Computed values

At the PBEsol level, LaSiN2H [Pca21] shows a shear modulus μ of 79 GPa and a modulus of elasticity of 199 GPa.